Formula & Symmetry & System & Method & Remark & Mean electron effective mass [m_e] & experimental value \\
\hline
CaTiO2Cl2 & Pmm2, orthorhombic & - & vdW-DF-cx & doubtful & 1.01 & - \\
Al2TaVO8 & P2, monoclinic & - & PBEsol & - & 2.86 & - \\
ordered Hf0.5Ti0.5O2 & I41md, tetragonal & - & PBEsol & - & 1.23 & - \\
ordered W0.5Mo0.5Te2 & P-3m1, trigonal & +1.6% biaxial (0001) strain at constant perpendicular cell length & PBEsol & doubtful & 0.77 & - \\
lead zirconate titanate 50/50 & Amm2, orthorhombic & biaxially strained by -1.5% in the (001) plane & PBE+U & - & 0.34 & - \\
Sb2STe2 & - & 2D sheet, biaxial strain ε∥ = -2.4% & r²SCAN & doubtful & 0.18 & - \\
SrCaTi2O6 & I-42m, tetragonal & biaxially strained by -4.5% in the (001) plane & PBE & doubtful & 1.02 & - \\
LaYAl2S6 & R32, rhombohedral & - & vdW-DF-cx & - & 0.78 & - \\
ordered Al0.5Ga0.5N & P3m1, trigonal & uniaxial [1-100] strain of -1% & PBE & - & 0.23 & - \\
MgZn3SnO6 & R3m, rhombohedral & - & PBEsol & doubtful: the gap is so narrow that the bands may be inverted & 0.13 & - \\
sillimanite (Al2SiO5) & Pnma & -0.8% biaxial strain in the (100) plane & r²SCAN & - & 0.43 & - \\
Dion–Jacobson layered perovskite CsLaNb2O7 & - & - & RPBE & - & 0.51 & - \\
GeSi11 & P3m1 & - & LDA & - & 0.27 & - \\
Na2MgSe2 & Ibam, orthorhombic & uniaxial [001] strain of +2.4% & LAK & - & 0.26 & - \\
cadmium difluoride & P3121, trigonal & - & GLLB-SC & - & 0.46 & CdF2 (Fm-3m): electron mass = 0.4 m_e \\
Cd2Zn3Se4Te & Imm2, orthorhombic & - & PBE & - & 0.06 & - \\
tungstic oxide & Cmcm, orthorhombic & uniaxial [100] strain of -3% & PBE & - & 0.36 & unstrained WO3 (P21/c): electron mass = 0.9 m_e (298 K, approximate value) \\
KTlBr2 & P-3m1 & - & LDA & - & 0.34 & - \\
TaVO5 & Cm, monoclinic & uniaxial [100] strain of +3% & PBE & - & 3.48 & - \\
PbS & - & sheet & PBE+SOC & - & 0.16 & - \\
LaPb2TaO6 & C2/m, monoclinic & biaxially strained by +3% in the (001) plane & PBE & - & 0.35 & - \\
mercury thioindate & P-42m, tetragonal & - & LDA & - & 0.15 & - \\
ZrPtS2Se2 & - & sheet, +0.8% biaxial strain in its plane & GFN1-xTB (tight binding) & doubtful & 0.69 & - \\
ordered Zr0.25Ti0.75O2 & C222, orthorhombic & uniaxial [010] strain of +1.5% & r²SCAN+rVV10 & - & 0.72 & - \\